{"formula": "monoclinic HfO₂", "case": "Sn–W defect pair (Sn_Hf–W_Hf), charge +1, spin 1/2, about C1 symmetry, nucleus: Hf with 7 O at 2.03 to 2.24 Å, 3.29 Å from the atom with the most spin", "xc": "DD-PBE0 on HSE06 geometries", "net spin on the atom (in its Voronoi cell) [electrons]": 0.001}
{"formula": "4H-SiC", "sg": "P63mc", "case": "Sc on Si's site next to interstitial C, 4H polytype, charge 0, spin 1/2, on the quasi-cubic site of Si, about Cs symmetry, nucleus: C with 3 Si at 1.81 to 1.83 Å and 1 Sc at 2.11 Å, 3.03 Å from the atom with the most spin", "xc": "r2SCAN on HSE06 geometries", "net spin on the atom (in its Voronoi cell) [electrons]": 0.037}
{"formula": "m-O₂Zr", "case": "Cl–Y defect pair (Cl_O–Y_Zr), charge -1, spin 1/2, on the O site with 3 Zr at a mean 2.09 Å, about C1 symmetry, nucleus: Y with 6 O at 2.16 to 2.35 Å and 1 Cl at 2.67 Å, part of the defect, 3.65 Å from the atom with the most spin", "xc": "PBEsol on HSE06 geometries", "net spin on the atom (in its Voronoi cell) [electrons]": 0.003}